Calculated properties

crystal & space group & theory & result \\
\hline
LaScNi2Ge2 & P-3m1, trigonal & r2SCAN & mean interband ε2 from 800 to 2500 nm 19 \\
EuPdZn & Pnma & r2SCAN & resistivity times mean free path along worst axis 22.4 ×10⁻¹⁶ Ω m²; spin polarisation of current -27 % \\
LaIr2GaSn & P4/nmm, tetragonal & r2SCAN & states at the Fermi level per eV per atom of its element (Sn 5p) 0.29 \\
AgIr(SO4)2 & C2/m, monoclinic & r2SCAN & electron density of states mass 7.2 m_e; effective density of conduction states at 300 K 4.8e+20 per cm³; distance to the next conduction band 0.53 eV; hole mass 2.8 m_e; hole density of states mass 7.8 m_e; effective density of valence states at 300 K 5.4e+20 per cm³ \\
PbAc2I2 & R-3m, rhombohedral & r2SCAN+rVV10 & volume 44.3 Å³ per atom \\
AgMo6Se6 & C2/m & r2SCAN+rVV10 & permittivity at 633 nm (ε1) 19; permittivity at 633 nm (ε2) 8.2 \\
CeI2F & P63/mmc & r2SCAN+rVV10 & mean Bader charge (Ce) 2.02 e; mean Bader charge (I) -0.60 e; mean Bader charge (F) -0.83 e \\
LaScCu3 & Cmcm & r2SCAN & interband ε2 (3 eV) 9.6; interband ε2 (5 eV) 5.0 \\
La2MgPt3P4 & P-4m2 & r2SCAN & density 9.06 g/cm³ \\
Sr5CaZn4 & P4/mmm & r2SCAN & electrons per atom (filled shells, Zn 3d) 10; band centre from the Fermi level (filled shells, Zn 3d) -7.18 eV \\
BaSrTaN3 & C2/c & r2SCAN & formation energy -1.28 eV per atom \\
La2Pt3Ga2 & Cmcm & r2SCAN & electrons per atom (filled shells, La 5d) 2.0; band centre from the Fermi level (filled shells, La 5d) -3.13 eV; electrons per atom (filled shells, La 4f) 0.2; band centre from the Fermi level (filled shells, La 4f) -2.40 eV; electrons per atom (filled shells, Pt 5d) 8.9; band centre from the Fermi level (filled shells, Pt 5d) -3.47 eV \\
ordered Ca4As0.5P2.5 & I-4, tetragonal & r2SCAN & absorption of a small sphere in water (400 to 700 nm) 2.6 μm²/μm³; absorption of a small sphere in water (700 to 1350 nm) 16 μm²/μm³ \\
BaPdZn2 & R3m, rhombohedral & r2SCAN & reflectance (450 nm) 46 %; reflectance (550 nm) 62 %; reflectance (633 nm) 64 %; reflectance (650 nm) 64 % \\
C24H20AsI & I-4, tetragonal & r2SCAN+rVV10 & electrons per atom (filled shells, I 5p) 5.8; band centre from the valence band top (filled shells, I 5p) -0.06 eV \\
YbHfRh2 & P4/mmm & r2SCAN & mean Bader basin volume (Yb) 15.2 Å³; mean Bader basin volume (Hf) 12.8 Å³; mean Bader basin volume (Rh) 22.5 Å³ \\
zirconium tetrachloride & Pca2_1, orthorhombic & r2SCAN+rVV10 & bulk over shear modulus 1.66; longitudinal sound speed 2.90 km/s; transverse sound speed 1.68 km/s; mean sound speed 1.86 km/s; Debye temperature 185 K; minimum lattice thermal conductivity 0.39 W/(m K) \\
Sr3Pt2Sn4 & C2/m, monoclinic & r2SCAN & mean interband ε2 from 800 to 2500 nm 28 \\
La2Rh3Ir3B4 & P2/m & r2SCAN & elastic constant (C46) 1.5 GPa \\
TiNbGeC & P-6m2, hexagonal & r2SCAN & mean Bader basin volume (Ti) 9.3 Å³; mean Bader basin volume (Nb) 13.1 Å³; mean Bader basin volume (Ge) 20.6 Å³; mean Bader basin volume (C) 12.2 Å³ \\
Ra2SbI & R-3m, rhombohedral & r2SCAN+rVV10 shifted to the HSE06 gap & refractive index at 589 nm (across c) 2.92; refractive index at 589 nm (along c) 2.77 \\
La2YSc & Pmmm, orthorhombic & r2SCAN & elastic constant (C44) 35.1 GPa; elastic constant (C55) 27.4 GPa; elastic constant (C66) 31.8 GPa \\
TiNb & P4/nmm, tetragonal & r2SCAN & interband ε2 (0.5 eV) 109; interband ε2 (0.75 eV) 75; interband ε2 (1 eV) 54; interband ε2 (1.25 eV) 33; interband ε2 (1.5 eV) 22; interband ε2 (2 eV) 15 \\
Ti4CoNi & P4/mmm, tetragonal & r2SCAN & resistivity times mean free path along worst axis 16.4 ×10⁻¹⁶ Ω m²; spin polarisation of current 19 % \\